the reaction CH3OH* → CH3* + OH* on Mo(110) precovered with 5.3 Cl per nm², 1.12 nm² cell by r2SCAN+rVV10//rev-vdW-DF2 (remark: the same calculation in rev-vdW-DF2 missed its lab check on clean surfaces' barriers; the layer rearranges into a higher form than its reference, and a lower one may exist; a structure isn't fully relaxed; a lower path, on which other bonds change too, may exist) → reverse activation barrier from the separately adsorbed products 2.56 eV
reaction CH3C(C)C(C)CH3* → 2 CH3CC* on Ru/Si-terminated CsCl-type RuSi(110) precovered with 14.4 Si per nm², lateral cell area: 0.97 nm² by RPBE//rev-vdW-DF2 (remark: the surface itself rearranges; the barrier may be too low, as DFT didn't follow the whole path) → reverse activation barrier from the separately adsorbed products 1.45 eV, energy of the transition state less that on the clean surface, both relative to the gas 0.73 eV
decomposition of surface-bound HCOOH to surface-bound CHOH and O on Rh(211) with 2.8 coadsorbed CH2CHCH2 per nm², lateral cell area: 1.07 nm² by rev-vdW-DF2 (remark: this method missed its lab check on clean surfaces' barriers; the layer rearranges into a higher form than its reference, and a lower one may exist; the barrier may be too high, as the path starts above the reactants' lowest state) → reverse activation barrier from the separately adsorbed products 0.90 eV
the reaction SiCl2* → SiCl* + Cl* on Si-terminated Mo3Si(110) precovered with 8.9 C per nm², 1.35 nm² cell by RPBE//rev-vdW-DF2 (remark: the surface itself rearranges; the layer rearranges into a higher form than its reference, and a lower one may exist; the saddle has no imaginary mode on a rigid slab; may include a further rebuilding of the surface) → reverse activation barrier from the separately adsorbed products 0.74 eV
the reaction Si2H6* → SiH3SiH2* + H* on Ru(0001) precovered with 2.5 acac per nm², 1.59 nm² cell, acac: acetylacetonate by RPBE//rev-vdW-DF2 (remark: an adsorbate has partly split; the top lies below the separated reactants or products) → reverse activation barrier from the separately adsorbed products 0.39 eV
reaction SiH3CH3* → CH3* + SiH3* on Si-terminated tetragonal MoSi2(112) precovered with 3.6 (Cp) per nm², lateral cell area: 1.65 nm² by optB88-vdW//rev-vdW-DF2 (remark: the same calculation in rev-vdW-DF2 missed its lab check on clean surfaces' barriers; the layer rearranges into a higher form than its reference, and a lower one may exist; the barrier may be too high, as the path starts above the reactants' lowest state; the search may have missed a lower arrangement of the layer) → reverse activation barrier from the separately adsorbed products 2.60 eV
reaction Si3H8* → SiH3SiH2* + SiH3* on Si-terminated PtSi(011) (axes b < a < c) precovered with 6.3 Cl per nm², lateral cell area: 1.58 nm² by rev-vdW-DF2 (remark: this method missed its lab check on clean surfaces' barriers; the surface itself rearranges) → reverse activation barrier from the separately adsorbed products 1.88 eV
decomposition of surface-bound H2O2 to surface-bound OOH and H on Ir(111) with 7.8 coadsorbed CO per nm², lateral cell area: 1.03 nm² by r2SCAN+rVV10//rev-vdW-DF2 (remark: the same calculation in rev-vdW-DF2 missed its lab check on clean surfaces' barriers; the layer rearranges into a higher form than its reference, and a lower one may exist; an adsorbed state may be short-lived) → reverse activation barrier from the separately adsorbed products 0.55 eV
splitting of surface-bound Si3H8 into adsorbed SiH3SiHSiH3 and one hydrogen adatom on the silicon-terminated (10-12) face of NbSi2 precovered with 9.1 chlorine atoms per square nanometer, lateral cell area: 1.53 nm² by optB88-vdW//rev-vdW-DF2 (remark: the same calculation in rev-vdW-DF2 missed its lab check on clean surfaces' barriers; the surface itself rearranges; the layer rearranges into a lower form than its reference; the layer rearranges into a higher form than its reference, and a lower one may exist; the layer has a lower arrangement that the search missed; the barrier may be too high, as the path starts above the reactants' lowest state; the search may have missed a lower arrangement of the layer; may include a further rebuilding of the surface) → reverse activation barrier from the separately adsorbed products 2.16 eV
the reaction SiHCl3* → SiHCl2* + Cl* on Co/Si-terminated CoSi(100) precovered with 1.9 (Cp) per nm², 1.56 nm² cell by RPBE//rev-vdW-DF2 (remark: DFT didn't follow the whole path) → reverse activation barrier from the separately adsorbed products 1.41 eV
surface reaction WO2(ad) → WO(ad) + O(ad) on the Si termination of tetragonal WSi2(112) in the presence of preadsorbed Si (16.9 atoms per nm²), lateral cell area: 1.24 nm² by rev-vdW-DF2 (remark: this method missed its lab check on clean surfaces' barriers; the surface itself rearranges; the layer rearranges into a lower form than its reference; the layer has a lower arrangement that the search missed) → reverse activation barrier from the separately adsorbed products 1.07 eV
decomposition of CoCl2* to CoCl* + Cl* over Al/Co-terminated CoAl(110) in the presence of coadsorbed C2H5 (5.5 nm⁻²), lateral cell area: 0.91 nm² by r2SCAN+rVV10//rev-vdW-DF2 (remark: the same calculation in rev-vdW-DF2 missed its lab check on clean surfaces' barriers; the energy of spin polarization is rev-vdW-DF2's; the program warned about an electronic state; the layer rearranges into a higher form than its reference, and a lower one may exist; the saddle has no imaginary mode on a rigid slab; the search may have missed a lower arrangement of the layer; the slab's lower magnetic state isn't used; may be off by tenths of an eV, from the treatment of spin) → reverse activation barrier from the separately adsorbed products 1.15 eV
splitting of surface-bound SiH3Cl into surface-bound SiH2Cl and H on the Ni/Si-terminated (111) face of NiSi already carrying 6.9 adsorbed chlorine atoms per square nanometer, lateral cell area: 1.16 nm² by r2SCAN+rVV10//rev-vdW-DF2 (remark: the same calculation in rev-vdW-DF2 missed its lab check on clean surfaces' barriers; the layer rearranges into a higher form than its reference, and a lower one may exist) → reverse activation barrier from the separately adsorbed products 0.81 eV
reaction SiH3CH3* → CH3* + SiH3* on Si-terminated IrSi(011) (axes b < a < c) precovered with 8.9 CH3 per nm², lateral cell area: 1.57 nm² by r2SCAN+rVV10//rev-vdW-DF2 (remark: the same calculation in rev-vdW-DF2 missed its lab check on clean surfaces' barriers; the layer has a lower arrangement that the search missed; the barrier may be too high, as the path starts above the reactants' lowest state; counts from the reactant's rearranged layer; the top may be too high, as its layer is in a higher form than the reactant's; the barrier may be too low, as DFT didn't follow the whole path) → reverse activation barrier from the separately adsorbed products 3.03 eV, energy of the transition state relative to the gas-phase reactant 2.67 eV
reaction HCl* → Cl* + H* on Si-terminated MnP-type RhSi(011) (axes b < a < c) precovered with 8.8 Cl per nm², lateral cell area: 1.58 nm² by RPBE//rev-vdW-DF2 (remark: the saddle has no imaginary mode on a rigid slab) → reverse activation barrier from the separately adsorbed products 0.97 eV